Calculated properties

We ran HSE06 hybrid DFT on near-interface oxygen vacancy in a-Al2O3/a-InGaZnO4 (a-InGaZnO4 side of interface 1, d = 1.5 Å) (remark: one site in one model; one charge is only metastable; the glass itself may hold the carrier; a nearby site is lower; a lower state of another sort isn't counted; the carrier is trapped on other atoms nearby; a lower structure may be missing; this method missed its lab check) and found that its (+2/+1) charge transition level above the a-InGaZnO4 VBM is 2.78 eV and its (+2/0) charge transition level above the a-InGaZnO4 VBM is 2.66 eV.
When missing O atom near the interface of amorphous SiO2 with amorphous InGaZnO4, atomistic model 2 (interface 2, depth 0.5 Å into a-SiO2, CN(Si) = 1, CN(Zn) = 2) is calculated with HSE06 hybrid DFT (remark: one site in one model; includes a wider rearrangement of the stack; not converged with the cell's size; this method missed its lab check), the (+2/0) charge transition level above the a-InGaZnO4 VBM is 2.60 eV, the EC − Et (+2/0, a-InGaZnO4) is 0.02 eV, the (+2/0) charge transition level above the a-SiO2 VBM is 3.36 eV and the EC − Et (+2/0, a-SiO2) is 4.12 eV.